Simulation summary

## monoclinic GePb₅C₅Sn (Cm, no. 8), (001)-plane biaxial strain: +2%
PBE+D3 results
strain energy: 8.755 meV per atom
average in-plane stress (σxx + σyy)/2 (tensile > 0): 3.157 GPa